Calculated properties

At the r2SCAN+rVV10 level, NF3 adsorbed on fluorinated monoclinic HfO2(-111), with 18.3 F per nm² (coverage 0.76 per nm², intact) (remark: the surface is metastable, as it has a lower form) shows a shortest bond length between an N atom of the adsorbate and an Hf atom of the surface of 3.12 angstrom and a maximum change in F–N bond length upon adsorption of -0.014 angstrom.